First-principles data

r2SCAN gives Y2IrZn (P21/m) an unscreened plasma energy of the conduction electrons of 3.45 eV, a lowest principal unscreened plasma frequency of 2.60 eV, a negative of the ratio of the real to the imaginary part of the permittivity at 633 nm of 0.23, an absorptance averaged over the solar spectrum in the opaque limit of 41 %, a visible light transmittance of a 10 nm film of 34 % and an absorptive part ε_2 of the interband dielectric function averaged from 800 to 2500 nm of 39. r2SCAN gives La2Ni3AuGe4 (P-4m2) an unscreened plasma energy of the conduction electrons of 4.54 eV, a lowest principal unscreened plasma frequency of 3.80 eV, a lowest volume plasmon energy E_p of 15.06 eV, an absorptance averaged over the solar spectrum in the opaque limit of 45 %, a visible light transmittance of a 10 nm film of 31 % and a bandwidth of hyperbolic dispersion of 0.00 eV.